CuTi₂Bi₃ (P4̄m2, no. 115), neutral Cu on the Bi site (8-fold site), 24-atom supercell; r2SCAN meta-GGA; density of states N(E) averaged over approximately EF ± 0.4 eV 0.770 states/eV per atom
V₃Te₂ (I4/mmm, no. 139), P incorporated on the Te sublattice, 1/10 substitution; rVV10; density of states N(E) averaged over approximately EF ± 0.4 eV 0.794 states/eV per atom